{"compound": "Hf4Al2CF", "space_group": "No. 164", "method": "HISS+SOC", "density of states within about 0.2 eV of the Fermi energy [states/eV per atom]": 0.314}
{"compound": "LaSc2Si3", "space_group": "P4/mmm", "system": "on the lattice of LaSc2Al3", "method": "rMS-RPBEl", "density of states within about 0.2 eV of the Fermi energy [states/eV per atom]": 0.858}
{"compound": "MoCoAl2", "space_group": "No. 123", "method": "DFT (LDA)", "remark": "not the ground state; doubtful", "density of states within about 0.2 eV of the Fermi energy [states/eV per atom]": 0.882, "⟨v_F⟩ [10⁵ m/s]": 2.692}
{"compound": "IrNi2InB", "space_group": "No. 123", "method": "DFT (PBEsol)", "density of states within about 0.2 eV of the Fermi energy [states/eV per atom]": 0.520, "G_VRH [GPa]": 60.03, "VRH Young's modulus [GPa]": 164.4, "single-crystal elastic constant C11 [GPa]": 344.7, "single-crystal elastic constant C12 [GPa]": 146.8, "single-crystal elastic constant C13 [GPa]": 110.6}
{"compound": "Ta2CrMn2Fe", "space_group": "No. 12", "method": "r²SCAN+rVV10", "remark": "doubtful", "density of states within about 0.2 eV of the Fermi energy [states/eV per atom]": 0.755, "near-E_F spin polarization [%]": 7.65, "highest spin moment of any atom [Bohr magnetons]": 2.298}
{"compound": "ZrPt2SSe5", "space_group": "No. 156", "system": "+1.5% axial strain in the [0001] direction", "method": "GFN1-xTB (tight binding)", "remark": "doubtful: it relaxed to a cell whose proportions differ from the given one's by over 8%", "density of states within about 0.2 eV of the Fermi energy [states/eV per atom]": 0.710, "strain energy [meV atom⁻¹]": 0.652, "applied uniaxial stress (σ > 0 for tension) [GPa]": 0.853}
{"compound": "LuZnSn2", "space_group": "No. 129", "method": "DFT (PBEsol)", "density of states within about 0.2 eV of the Fermi energy [states/eV per atom]": 0.416}
{"compound": "BaNi2Si", "space_group": "No. 166", "method": "DFT (LDA)", "density of states within about 0.2 eV of the Fermi energy [states/eV per atom]": 0.732, "⟨v_F⟩ [10⁵ m/s]": 4.122}
{"compound": "YNiP2", "space_group": "I-4m2", "method": "LDA (VWN)", "density of states within about 0.2 eV of the Fermi energy [states/eV per atom]": 0.315, "⟨v_F⟩ [10⁵ m/s]": 6.034}
{"compound": "Nb3W5", "space_group": "No. 65", "method": "hybrid DFT (HSE06)", "density of states within about 0.2 eV of the Fermi energy [states/eV per atom]": 0.396}
{"compound": "BaCo2SbAs", "space_group": "No. 107", "method": "hybrid DFT (HSE06)", "density of states within about 0.2 eV of the Fermi energy [states/eV per atom]": 0.406, "G_VRH [GPa]": 48.39, "VRH Young's modulus [GPa]": 119.2, "single-crystal elastic constant C11 [GPa]": 154.6, "single-crystal elastic constant C12 [GPa]": 35.62, "single-crystal elastic constant C13 [GPa]": 52.61}
{"compound": "CaZn2P", "space_group": "No. 8", "system": "lattice parameters set to CaAu2P values", "method": "DFT (LDA)", "density of states within about 0.2 eV of the Fermi energy [states/eV per atom]": 0.383, "⟨v_F⟩ [10⁵ m/s]": 5.360, "Drude plasma energy ħω_p averaged over directions [eV]": 4.017, "directionally averaged resistivity–mean free path product [10⁻¹⁶ Ω m²]": 18.68}